Calculated properties

Calculations on the zinc-blende aluminum monophosphide(110) surface (5.8 Å slab) with PBEsol yield an E_vac − E_VBM of 5.6 eV.